Calculated properties

A neutral Ir-on-vanadium antisite (Ir_V) (site 2 of 5) in intermetallic V14MoIr in P4/mmm (32-atom simulation cell, with respect to the elemental phases) was studied in SevenNet-l3i5 (machine-learned potential), where its formation energy equals -0.71 eV.
A neutral W-on-Ti antisite (WTi) (site 1 of 2) in Ti2TaW2N5 (titanium tantalum tungsten nitride) in P3m1 (40-atom simulation cell, with respect to the elemental phases) was studied in r²SCAN, where its formation energy equals 2.21 eV.
Within GGA-PBEsol, a neutral In-on-Cu antisite (InCu) in intermetallic TiPdCuIn in F-43m (32-atom simulation cell, with respect to the elemental phases) is found to have a formation energy of 0.69 eV.
Within optB88-vdW, a neutral Ca-on-Ir antisite in CaMg4Ir in Pmma (24-atom cell, from the pure elements) (remark: doubtful: it includes the strain energy of another functional's geometry) is found to have a formation energy of 3.26 eV.
A neutral Al vacancy defect (VAl) (site 1 of 2) in intermetallic MnCo5Al4 in P4/mmm (40-atom simulation cell, with respect to the elemental phases) was studied in r²SCAN, where its formation energy equals 4.00 eV.
A neutral Cd vacancy defect (VCd) (next to 3 S and 1 Se) in Cd3Zn2SSe4 in Cm (30-atom simulation cell, with respect to the elemental phases) was studied in PET-OMat-S (machine-learned potential), where its formation energy equals 3.52 eV.
Neutral H at an interstitial site (H_i) in HfI4 (hafnium iodide) in P-1 (30-atom supercell, Hf-rich conditions) was studied in GGA-PBEsol (remark: doubtful: it includes the strain energy of another functional's geometry), where its formation energy equals 1.55 eV.
Within r²SCAN, a neutral Co vacancy (8-fold site) in Co5Si3 in P63/mcm (32-atom cell, Co-rich) (remark: doubtful) is found to have a formation energy of 0.21 eV.